Ca3Mg2P2S2 [R-3m], temperature: 300, grain: 20 / Boltzmann equation in PET-MAD, on a structure that the potential relaxed and DFT didn't / mean lattice thermal conductivity at 300 K by the Boltzmann equation in a learned potential 7.38 W/(m K) / lattice thermal conductivity in its best direction at 300 K by the Boltzmann equation in a learned potential 7.97 W/(m K) / lattice thermal conductivity in its worst direction at 300 K by the Boltzmann equation in a learned potential 6.20 W/(m K) / ratio of the best direction's lattice thermal conductivity to the worst's at 300 K by the Boltzmann equation in a learned potential 1.29 / mean lattice thermal conductivity with one isotope of each element at 300 K by the Boltzmann equation in a learned potential 7.58 W/(m K) / mean width of the phonons, as a share of their frequency, at 300 K by the Boltzmann equation in a learned potential 1.08 %
Zn2Mo3O8 [P63mc], temperature: 300 / Boltzmann equation in PET-MAD, on a structure that the potential relaxed and DFT didn't / mean lattice thermal conductivity at 300 K by the Boltzmann equation in a learned potential 9.22 W/(m K) / lattice thermal conductivity in its best direction at 300 K by the Boltzmann equation in a learned potential 10.76 W/(m K) / lattice thermal conductivity in its worst direction at 300 K by the Boltzmann equation in a learned potential 6.13 W/(m K) / ratio of the best direction's lattice thermal conductivity to the worst's at 300 K by the Boltzmann equation in a learned potential 1.76 / mean lattice thermal conductivity with one isotope of each element at 300 K by the Boltzmann equation in a learned potential 9.44 W/(m K) / mean width of the phonons, as a share of their frequency, at 300 K by the Boltzmann equation in a learned potential 1.44 %
MgNb6O16 [P1], temperature: 300 / Boltzmann equation in PET-MAD, on a structure that the potential relaxed and DFT didn't / mean lattice thermal conductivity at 300 K by the Boltzmann equation in a learned potential 3.92 W/(m K) / lattice thermal conductivity in its best direction at 300 K by the Boltzmann equation in a learned potential 4.76 W/(m K) / lattice thermal conductivity in its worst direction at 300 K by the Boltzmann equation in a learned potential 2.80 W/(m K) / ratio of the best direction's lattice thermal conductivity to the worst's at 300 K by the Boltzmann equation in a learned potential 1.70 / mean lattice thermal conductivity with one isotope of each element at 300 K by the Boltzmann equation in a learned potential 3.92 W/(m K) / mean width of the phonons, as a share of their frequency, at 300 K by the Boltzmann equation in a learned potential 2.41 %
CaTi3W2Fe3Co2As6 [P3m1], temperature: 300 / Boltzmann equation in PET-MAD, on a structure that the potential relaxed and DFT didn't / mean lattice thermal conductivity at 300 K by the Boltzmann equation in a learned potential 8.07 W/(m K) / lattice thermal conductivity in its best direction at 300 K by the Boltzmann equation in a learned potential 10.39 W/(m K) / lattice thermal conductivity in its worst direction at 300 K by the Boltzmann equation in a learned potential 3.42 W/(m K) / ratio of the best direction's lattice thermal conductivity to the worst's at 300 K by the Boltzmann equation in a learned potential 3.04 / mean lattice thermal conductivity with one isotope of each element at 300 K by the Boltzmann equation in a learned potential 8.14 W/(m K) / mean width of the phonons, as a share of their frequency, at 300 K by the Boltzmann equation in a learned potential 0.66 %